DFT results

| formula | space group | case | functional | result |
|---|---|---|---|---|
| Hf₅Fe₄Al | P4/mmm | Zr(Hf) defect (site 1 of 3), 1 in 20 | rMS-RPBEl | N(E) within ~0.4 eV of E_F 0.497 states/eV per atom; spin polarization around the Fermi energy 36.62 %; net magnetic moment of the simulation cell (spin only) 4.24 Bohr magnetons; maximum site-projected spin moment 0.952 Bohr magnetons |
| La₄Zn₄SiGe₃ | C2 | - | MACE-MPA-0 (machine-learned potential) | transverse wave speed c_T in a polycrystalline solid 2.709 km/s; θ_D from elastic constants 312.9 K |